Calculated properties

r2SCAN+rVV10 predicts that K2MoO2S2 (potassium dithiomolybdate) (C2/c, No. 15) has a formation energy of -1.7 eV/atom.

PBEsol gives TbInTa2O8 (P2, No. 3) a maximum longitudinal piezoelectric constant e_33 of 1.90 C m⁻², a hydrostatic piezoelectric strain constant of 3.6 pC/N, a maximum thickness-extensional electromechanical coupling k_t² of 9.8 %, a minimum principal piezoelectric strain coefficient for a field along the polar axis of -4.4 pC/N and a maximum thickness-shear electromechanical coupling coefficient k² of 68.3 %.

r2SCAN predicts that ThCl3 (thorium trichloride) (P6_3/m, No. 176) (NSP calculation) has a volume per atom of 27 Å^3/atom.

a relaxation time of 10 fs in r2SCAN with spin-orbit coupling predicts that SrSiH6 (R-3m, No. 166) (temperature: 300, doping: 19) has a (S²σ)_max for electron doping (CRTA, τ = 10 fs, T = 300 K) of 2.7 μW/(cm K²) and a p-type PF_max (300 K, τ = 10 fs) of 48.9 μW/(cm K²).

DD-r2SCANH with spin-orbit coupling gives Ac2Th2O6Te (P4/nmm, No. 129) an E_g^dir − E_g (DD-r2SCANH) of 0.00 eV.

r2SCAN+rVV10 gives Cs2Te5 (Cmcm, No. 63) an electron density-of-states effective mass of 0.99 m_e, a smallest principal value of the conduction-band effective mass tensor of 0.14 m_e, a heaviest principal electron mass of 3.62 m_e, a splitting between the lowest and next conduction bands at the conduction band minimum of 0.58 eV, a hole density-of-states effective mass of 0.55 m_e and a smallest principal effective mass of holes of 0.27 m_e.

r2SCAN+rVV10 gives K2TlAsS3 (P2_13, No. 198) a density of 3.79 g/cm³, a ΔE vs. competing phases of 16 meV per atom and an atomization energy per atom of 3.23 eV/atom.

r2SCAN gives ReGa2Al (P4_2/mnm, No. 136) a net magnetization of 0.0 Bohr magnetons per atom.

r2SCAN predicts that NaReN2 (P-6m2, No. 187) (temperature: 300) has a phonon MFP at 50% of cumulative κ_L at 300 K from the Boltzmann transport equation with r2SCAN of 99.5 nm.

r2SCAN+rVV10 predicts that KCu2Se2 (C2/m, No. 12) has a density of 4.56 g/cm³, an atomization energy per atom of 3.49 eV/atom and an electronic density of states at the Fermi level N(E_F) of 0.407 per eV per atom.

r2SCAN predicts that Heusler CuAuZn2 has a density of 11.48 g/cm³, a ΔE vs. competing phases of 18 meV per atom, an atomization energy per atom of 2.70 eV/atom and an electronic density of states at the Fermi level N(E_F) of 0.23 per eV per atom.

r2SCAN predicts that TiRh (P4/mmm) has a spin polarization of the current (negative for minority spin) of 0.0 %, a minimum plasma frequency over all directions of 4.74 eV, a largest principal value of the plasma frequency tensor of 6.26 eV, a ρλ figure of merit of 7.5 10⁻¹⁶ Ω m², a ρλ along the best axis of 5.9 10⁻¹⁶ Ω m² and a ρλ along the worst axis of 8.6 10⁻¹⁶ Ω m².